1. InGaZnO$_{4}$ (P2/m), vacancy on the In sublattice (V$_{\mathrm{In}}$), Ga and Zn ordered in rows, charge -2, spin 1/2, on the In site with 6 O at a mean 2.19 Å, about Cs symmetry, nucleus: Zn with 5 O at 1.96 to 2.21 Å, 2.02 Å from the atom with the most spin: DD-PBE0 on HSE06 geometries (remark: the isotropic part lacks core polarization) ⁶⁷Zn Fermi contact parameter a -17.2 MHz, b(⁶⁷Zn) (hyperfine convention A∥ = a + 2b) 1.93 MHz
2. ZnO, complex of a vacancy on the O sublattice and a vacancy on the Zn sublattice (V$_{\mathrm{O}}$–V$_{\mathrm{Zn}}$), charge +1, spin 1/2, about C1 symmetry, nucleus: Zn with 4 O at 1.93 to 2.00 Å, 2.0 Å from the atom with the most spin, the lower in isotropic coupling's size of 2 such: DD-PBE0 on HSE06 geometries (remark: the isotropic part lacks core polarization) ⁶⁷Zn Fermi contact parameter a -17.7 MHz, b(⁶⁷Zn) (hyperfine convention A∥ = a + 2b) -1.72 MHz